DFT results

compound  case  theory  remark  result
gas-phase reaction AlCl2F → AlClF + Cl  -  r2SCAN-D4//PBE0-D3(BJ)  not checked against measurements  enthalpy of reaction at 298 K 475.8 kJ/mol
Rh(acac)(cod) + H$_2$ → RhH$_2$(acac)(cod) (oxidative addition, gas phase)  acac: acetylacetonate, cod: 1,5-cyclooctadiene  PW6B95-D3(BJ)//ωB97X-D3(BJ)  the same calculation in ωB97M-V missed its lab check on transition metals' reaction enthalpies; a species has a lower, rearranged form  ΔH$_{rxn}$ at 298 K 65.5 kJ/mol
gas-phase reaction Bi(OiPr)3 + H2O → Bi(OH)(OiPr)2 + iPrOH  -  CCSD(T)//PBE0-D3(BJ)  not checked against measurements  enthalpy of reaction at 298 K 10.3 kJ/mol
gas-phase reaction SiH2(NHtBu)2 + H2O → SiH(NHtBu)2(OH) + H2  -  ωB97M-V//PBE0-D3(BJ)  -  enthalpy of reaction at 298 K -101.3 kJ/mol; reaction Gibbs free energy at 298 K and 1 bar -92 kJ/mol; reaction Gibbs free energy at 500 K and 1 bar -87 kJ/mol; reaction Gibbs free energy at 700 K and 1 bar -82 kJ/mol
the gas-phase reaction Si(CH3)3(N(CH3)2) → Si(CH3)(N(CH3)2) + C2H6  -  CCSD(T)//PBE0-D3(BJ)  not checked against measurements  enthalpy of reaction at 298 K 197.4 kJ/mol
gas-phase reaction Hf(MeCp)(OtBu)3 → Hf(MeCp)(OH)(OtBu)2 + Me2C=CH2  -  ωB97M(2)//PBE0-D3(BJ)  not checked against measurements  enthalpy of reaction at 298 K 80.8 kJ/mol
gas-phase reaction Ru(chd)(CO)2 + B(OH)(OSiH3)2 → RuH(OB(OSiH3)2)(chd)(CO)2  second reactant: a molecular model of boron's hydroxyl; surface modeled: silica; chd: 1,3-cyclohexadiene  r2SCAN-D4//ωB97X-D3(BJ)  not checked against measurements; a species has a lower, rearranged form; the path may end in a higher isomer of the product  ΔH$_{rxn}$ at 298 K -32.8 kJ/mol
gas-phase reaction Hf(NiPr2)(OMe)3 → HfH(OMe)3 + iPrN=CMe2  -  PBE0-D3(BJ)  not checked against measurements  enthalpy of reaction at 298 K 166.8 kJ/mol; entropy change of the reaction at 298 K and 1 bar 191 J/(mol K)
gas-phase reaction AlH2I → AlH2 + I  -  PBE0-D3(BJ)  not checked against measurements  enthalpy of reaction at 298 K 344.0 kJ/mol; Δ$_r$S(298 K, 1 bar) 121 J/(mol K)
gas-phase reaction TiCl3(OiPr) → TiHCl3 + Me2CO  -  ωB97M(2)//PBE0-D3(BJ)  not checked against measurements  enthalpy of reaction at 298 K 252.7 kJ/mol
gas-phase reaction Ti(C5Me5)(OMe)3 + NH3 → Ti(C5Me5)(NH2)(OMe)2 + MeOH  -  PBE0-D3(BJ)  not checked against measurements  enthalpy of reaction at 298 K 61.7 kJ/mol; entropy change of the reaction at 298 K and 1 bar 17 J/(mol K)
the gas-phase reaction Ga(OtBu)3 + NH3 → Ga(NH2)(OtBu)2 + tBuOH  -  CCSD(T)//PBE0-D3(BJ)  not checked against measurements  enthalpy of reaction at 298 K 28.9 kJ/mol
gas-phase reaction P(NEt2)3 + H2O → P(NEt2)2(OH) + HNEt2  -  ωB97M-V//PBE0-D3(BJ)  not checked against measurements  enthalpy of reaction at 298 K -24.0 kJ/mol; reaction Gibbs free energy at 298 K and 1 bar -38 kJ/mol; reaction Gibbs free energy at 500 K and 1 bar -49 kJ/mol; reaction Gibbs free energy at 700 K and 1 bar -59 kJ/mol
gas-phase reaction Al(CH2CHCH2)I2 → AlI2 + CH2CHCH2  -  CCSD(T)//PBE0-D3(BJ)  not checked against measurements; the program warned about an electronic state  enthalpy of reaction at 298 K 267.4 kJ/mol
gas-phase reaction InH2(hmds) → InH + SiMe3(NHSiMe3)  hmds: bis(trimethylsilyl)amido  r2SCAN-D4//PBE0-D3(BJ)  not checked against measurements  enthalpy of reaction at 298 K 40.2 kJ/mol
the gas-phase reaction TeH(nPr) → TeH2 + propene  -  ωB97M-V//PBE0-D3(BJ)  not checked against measurements  enthalpy of reaction at 298 K 81.6 kJ/mol; reaction Gibbs free energy at 298 K and 1 bar 37 kJ/mol; reaction Gibbs free energy at 500 K and 1 bar 6 kJ/mol; reaction Gibbs free energy at 700 K and 1 bar -25 kJ/mol